[HSE06 hybrid DFT] LiSbTeO6 (R3, #146): calculated least direct gap = 3.24 eV
[r²SCAN+rVV10] KLiBe2F6 (P1, #1): net magnetic moment = 0.00 μB per atom
[r²SCAN+rVV10] MoO3 (molybdenum trioxide) (Cmcm, #63): net magnetic moment = 0.00 μB per atom
[r2SCAN meta-GGA] Cs2RbAlF6 (Fm-3m, #225) (remark: without LO-TO splitting): highest zone-center phonon frequency = 560 cm⁻¹
[r2SCAN meta-GGA] Cs2ThSe3 (Cmcm, #63): formation energy = -1.75 eV per atom
[r2SCAN meta-GGA] InF3 (indium fluoride) (R-3c, #167): formation energy = -2.80 eV per atom [measured: formation enthalpy = -1189 kJ/mol, or -3.081 eV/atom]
[r²SCAN, on the structure from r²SCAN, of the electrons alone, at long wavelengths] Zn19Si9O36(SO4) (P1, #1): refractive index in r2SCAN = 1.780, birefringence in r2SCAN = 0.019
[r2SCAN meta-GGA] Li2TlPb (Fm-3m, #225): volume = 21.3 Å³ per atom
[HSE06 hybrid DFT] FrLaO2 (Pna21): formation energy = -2.51 eV per atom
[r2SCAN meta-GGA] NaAg2PS4 (I-42m, #121): density = 3.68 g/cm³, energy above competing phases = 0 meV/atom, cohesive energy = 3.28 eV/atom
[Boltzmann equation in PET-MAD, on a structure that the potential relaxed and DFT didn't] RbNa2TaO4 (P3_121, #152), temperature: 300: share of the lattice thermal conductivity that is tunnelling between modes at 300 K by the Boltzmann equation in a learned potential = 24 %, share of the heat-carrying phonons' scattering that is by four-phonon collisions at 300 K by the Boltzmann equation in a learned potential = 12 %, free path beyond which half of the heat is carried at 300 K by the Boltzmann equation in a learned potential = 12.2 nm
[r2SCAN meta-GGA] ε-hafnium dihydride: spin polarisation of the current, negative for the minority spin = 0.0 %, lowest plasma frequency of any direction = 4.10 eV, highest plasma frequency of any direction = 4.11 eV, resistivity times mean free path = 18.5 10⁻¹⁶ Ω m², resistivity times mean free path, along the best axis = 18.0 10⁻¹⁶ Ω m², resistivity times mean free path, along the worst axis = 18.7 10⁻¹⁶ Ω m²
[r²SCAN+rVV10] Na4SnSb3 (Fmm2, #42): volume = 26.1 Å³ per atom
[r2SCAN meta-GGA] KLiBeH4 (P6_3, #173): static dielectric constant = 5.4
[r2SCAN meta-GGA] TiMoB2O8 (I-4m2, #119): electronic permittivity = 6.86, lowest optical vibration at Γ = 146 cm⁻¹, highest vibration at Γ, with the longitudinal shift = 1138 cm⁻¹
[r²SCAN+rVV10] BaTeO3 (barium tellurite) (P2_1/m, #11): net magnetic moment = 0.00 μB per atom